formula  space group  theory  result
Zn2SrBa  P4/mmm, No. 123  PET-MAD-S 1.6 (machine-learned potential)  formation energy -0.19 eV/atom
KB3S5  P1, No. 1  r²SCAN+D3(BJ)  ε(0) 6.0